Simulation summary

crystal & symmetry & system & method & result \\
\hline
RbSiH3 & P21/m & - & r²SCAN & shortest interatomic distance d$_{min}$ 1.532 Å \\
Au-Ag-Zn-Ni compound Au$_{6}$Ag$_{15}$Zn$_{10}$Ni$_{2}$ & C2/m & middle pair & vdW-DF2 & N(E) within ~0.4 eV of E$_{F}$ 0.337 states/eV per atom \\